Hg₂Zn₂SeTe₃ (P-4m2), In dopant on a Zn site, site fraction 1/8; r2SCAN+D3(BJ)-ATM (remark: doubtful: it includes the strain energy of another functional's geometry); substitution energy 0.81 eV
Mn4SnO8 (C2/m); PBEsol+DMFT (remark: not the ground state); largest lasting moment of a d shell in the paramagnet 3.911 μB; largest instantaneous moment of a d shell 3.991 μB
Sr₂MgAu₄Ge₃ (P-4m2), Ag dopant on an Au site (site 1 of 3), site fraction 1/16; DFT (r2SCAN); density of states within about 0.4 eV of the Fermi level 0.375 states/eV per atom
AgAlS2 (P3m1); MN15; calculated widest gap near the Fermi level 4.700 eV; calculated gap between filled and empty levels 4.700 eV; vs experiment: AgAlS2 (chalcopyrite, I-42d): band gap 3.13 eV
Ir₃Rh₂ (I4/mmm), Cu dopant on a Rh site, site fraction 1/10; DFT (r2SCAN); substitution energy 0.47 eV
ScAgGa (P-6m2); HSE12s; elastic constant C33 124.7 GPa; elastic constant C44 46.17 GPa; Poisson's ratio (Hill average) 0.254
TiMoMn₄ (F-43m), neutral Ti-site vacancy, 24-atom supercell; DFT-PBEsol; density of states within about 0.4 eV of the Fermi level 1.367 states/eV per atom
HfPt₄S₄Se₆ (Cm), 2D sheet, number of layers: 1; optB88-vdW (remark: doubtful: it includes the strain energy of another functional's geometry); energy of formation -0.53 eV/atom
body-centered tetragonal protactinium metal, Sc on a lattice site, site fraction 1/32; hybrid DFT (HSE06); density of states within about 0.4 eV of the Fermi level 1.397 states/eV per atom
SrGe2P2 (R-3m); rev-vdW-DF2; density of states within about 0.2 eV of the Fermi level 0.057 states/eV per atom
Sc₅PSe₄ (I4/m); DFT (r2SCAN); volume 20.2 Å³/atom
SrAuSbTe₃ (P2₁/m), Ge dopant on a Sb site, site fraction 1/4; DFT-PBEsol; calculated widest gap near the Fermi level 0.456 eV; calculated gap between filled and empty levels 0.000 eV